DFT results

c-diindium trioxide, indium–oxygen divacancy, charge 0, spin 1/2, on the In site with 6 O at a mean 2.19 Å, about C1 symmetry, nucleus: In with 6 O at 2.05 to 2.28 Å, 2.28 Å from the atom with the most spin / r²SCAN on HSE06 geometries (remark: this charge is never the stable one) / net spin on the atom (in its Voronoi cell) -0.005 electrons
Si dangling bond (backed by three N) near the interface of SiO2 on Si3N4 (model 2), in the amorphous Si3N4, 5.4 Å away from interface 1 / HSE06 (remark: one site in one model) / net spin moment (charge state 0) 1 μB / length of the Si atom's shortest bond, to N (charge state 0) 1.704 Å / intrinsic atomic orbital (IAO) charge of the Si atom (charge state 0) 1.12 e / largest Hirshfeld spin of one atom, on Si (charge state 0) 0.56 μB
Pd5ZnP [P4/mmm], r2SCAN structure / HSE06 + Boltzmann transport with a constant mean free path (remark: the same calculation in r2SCAN missed its lab check) / apparent carrier density from the size of the mean Hall coefficient at 295 K 2.60 ×10²² cm⁻³ / Hall mobility at 295 K per nm of mean free path 1.51 cm²/(V s)
complexation equilibrium [SnCl3(OH)(H2O)2] + H⁺ + Cl⁻ ⇌ [SnCl4(H2O)2] + H2O in aqueous medium / PBE0-D3(BJ)/SMD//B3LYP-D4 with 12 explicit outer waters (remark: not checked against measurements, and ωB97M-V/SMD's mean absolute error on binding constants is 1.8 log units) / log10 of the equilibrium constant at 25 °C 0.1
titanium monosilicide [Pnma], (110) facet, outer planes as cut: Ti/Ti/Si/Si at depths of 0.0/0.5/0.9/1.2 Å, axes: 6.5 × 3.6 × 5.0 Å / RPBE//rev-vdW-DF2 (remark: not checked against measurements) / surface energy (at mid-range chemical potentials) 2.12 J/m2
bare NiAl(110), C atom (bonded to 2 H and 2 C) of intact adsorbed EtCOOH, coverage 1.08 per nm² / r²SCAN on r²SCAN+rVV10 geometries (remark: the hole is probably overscreened in this small cell; a charge-transfer final state, so the main line may lie higher) / Bader charge of C (with the core hole, counting its charge) -1.05 e / adsorbate's gain of Bader electrons with the core hole (which overstates the charge transfer) 0.59
As(NMe2)3 adsorbed on α-cristobalite SiO2(101) with 4.9 single silanols per nm², coverage 0.61 per nm², intact / ωB97M-V//r²SCAN+rVV10 (remark: the same calculation in r2SCAN+rVV10 missed its lab check) / adsorption energy (negative if bound) -0.98 eV
Si–N bond-breaking reaction of Si(OH)3-NH2 (a cluster representing silicon nitride) with F⁻ and NH4⁺ in water, with 3 extra water molecules treated explicitly, 1 mol L⁻¹ preassembled etchant, via an associative pathway / ωB97M-V/SMD//B3LYP-D4 (remark: this method missed its lab check; ωB97M-V's Si-N barriers are far below those from measured etch rates) / Gibbs energy barrier at 25 °C (largest rise from the reactants or any minimum reached first) 40.8 kJ/mol / log10 of the Eyring rate per bond in s⁻¹ (25 °C, 1 mol/L of preassociated etchant) 5.6